Simulation summary

AgTaSe<sub>3</sub> [Cmcm, #63]
functional: r2SCAN meta-GGA
formation energy: -0.61 eV per atom

KAgFe2Te4 [P2]
functional: r²SCAN+rVV10
magnetic moment: 0.00 μB per atom

AgFeCl<sub>6</sub> [P2<sub>1</sub>/m, #11]
functional: r²SCAN+U+rVV10
calculated band gap: 0.18 eV

K2Ba2Pt3 [I213]
functional: r2SCAN meta-GGA
formation energy: -0.43 eV per atom

Zn<sub>3</sub>Mn<sub>5</sub>O<sub>12</sub> [P1, #1]
functional: DFT (PBE)
volume: 10.0 Å³ per atom

Cu<sub>2</sub>MgS<sub>2</sub> [Ibam, #72]
functional: HSEsol
volume: 17.7 Å³ per atom

Ta<sub>2</sub>VO<sub>3</sub> [Imma, #74]
functional: DFT (PBE)
volume: 11.9 Å³ per atom

potassium pyrocarbonate [Imm2, #44]
functional: r2SCAN meta-GGA
volume: 15.2 Å³ per atom